Computed values

Compound  Case  Method  Remark  Energy relative to the polar Pca21 phase [meV per formula unit]
vacancy-compensated Mn-doped Hf0.5Zr0.5O2 (monoclinic, P21/c) with 3.12% Mn on cation sites and 1.56% vacancies on O sites  cell and ions relaxed to zero stress, single Zr16Hf15MnO63 SQS cell  r2SCAN+rVV10  not checked against measurements  -37.2